## substrate-free HfO2 film 6 cation layers thick, cut parallel to the (001) plane of the monoclinic P21/c crystal, with 1 HF taken up on each face per 26 Å² cell
r2SCAN on r2SCAN+rVV10 geometries results
remark: not checked against measurements
surface energy (mean of both faces, relative to the crystal and free HF at 0 K): 0.18 J/m2
energy relative to the bulk monoclinic (P21/c) phase and free HF at 0 K: 49.7 meV per cation
energy change from the bare film (per HF taken up, negative if favorable): -2.610 eV